HSE06 predicts that S on O's site next to Sc on Hf's site in monoclinic HfO2 (P21/c) (charge 0, spin 1/2, on the O site with 3 Hf at a mean 2.08 Å, about C1 symmetry, nucleus: Hf with 6 O at 2.07 to 2.19 Å and 1 S at 2.44 Å, 2.44 Å from the atom with the most spin) (remark: this charge is never the stable one; the isotropic part lacks core polarization) has a hafnium-177 hyperfine interaction tensor eigenvalue closest to zero of -13.8 MHz, a hafnium-177 hyperfine interaction tensor eigenvalue with the middle absolute value of -14.1 MHz and a principal component of A(¹⁷⁷Hf) with the largest absolute value of -16.0 MHz.